Computed values

formula	symmetry	system	method	remark	result
a-InZnO (In:Zn = 2:1)	-	Zn atom (bonded to 4 O; 3.38 Å from the defect) at interstitial H (charge -1; as a hydroxyl; nearest metals In at 2.2 Å, In at 2.5 Å, Zn at 2.5 Å, In at 2.9 Å and Zn at 3.2 Å)	r2SCAN meta-GGA	not checked against measurements; a learned potential made the glass; it may ionize in a larger cell; metals trap two of the electrons, and in HSE06 such forms are almost never as stable as charge +1; without the cell's charged background, about 0.2 eV higher per unit of positive charge; with the core hole its sign may differ	initial-state Zn 1s binding-energy shift (relative to its element's mean in the defect-free film) -0.04 eV; initial-state Zn 1s binding-energy shift (relative to the same atom without the defect) 0.16 eV
adsorbate-free Ru(0001)	-	gain peak (mostly the bend of CH bonded to two C and N) in the infrared difference spectrum (after less before, reacting groups only, field normal to the surface, 20 cm-1 line width) of the step SiH3(NiPr2) → SiH3* + NiPr2*, lateral cell size 1.0 nm²	r2SCAN+rVV10	such values missed their lab check in r2SCAN+rVV10; the product may have lower forms	harmonic wavenumber 1338 cm-1
HfZrO4 (hafnium zirconium oxide)	P21, #4	substitutional Er impurity at the Hf site (Er_Hf), atomically ordered alloy	HSE06 hybrid DFT	not checked against measurements	highest stable charge 1 e; lowest stable charge -1 e
near-interface Si vacancy in Si3N4/Si(111)	-	7.0 Å into the Si from interface 1, at a site bonded to 4 Si	HISS	one site in one model; the same calculation in HSE06 missed its lab check	transition level above valence band of Si (+2/+1) 0.09 eV; transition level above valence band of Si (+1/0) 0.23 eV; transition level above valence band of Si (0/-1) 1.01 eV
amorphous Si3N4 with 4.3 F and 4.3 NH per nm²	-	etch step ClF3(g) → ClF2 (on a further N) + F (on the site's own Si), with none of the surface's bonds parted (the first reaction of ClF3 near the Si-N back bond of (*N)SiF3; once the site has reacted with 2 HF), at a site with one Si that starts bonded to F at 1.57, F at 1.58, F at 1.58 and N at 1.67 Å, 1.16 nm² cell	transition-state theory on r2SCAN+rVV10	this method missed its lab check on barriers; another bond may react more easily; its edge-sharing tetrahedra may be unusually reactive; one patch of a glass that a learned potential made; one site of one small amorphous model; the surface is metastable, as it has a lower form	log10 of the rate constant of crossing the barrier in s⁻¹ (from the adsorbed state, 25 °C) 10.7; log10 of the rate constant of crossing the barrier in s⁻¹ (from the adsorbed state, 250 °C) 11.3; log10 of the rate constant of crossing the barrier in s⁻¹ (from the adsorbed state, 600 °C) 11.6
monoclinic ZrO2	-	substitutional Re impurity at the Zr site (Re_Zr)	r2SCAN with HSE06 band edges	-	lowest stable charge -3 e
GaN (gallium nitride)	-	interstitial Mo atom (Mo_i), charge q = +2, electron spin 1, symmetry ≈ Cs	HSE06 hybrid DFT	-	net spin on all the Ga atoms 0.12 electrons; net spin on all the Mo atoms 1.47 electrons; net spin on all the N atoms 0.41 electrons
substitutionally Ce-doped MgZnO2 (Pmc21, 12.5% of Zn sites, 2.6×10²¹ cm⁻³)	-	long-range-ordered alloy, regularly spaced neutral dopants, constrained to the pristine r2SCAN cell, no SO coupling	HSE06 on r2SCAN geometries	this method missed its lab check	calculated change in the band gap on doping (between the host-like band edges) -0.034 eV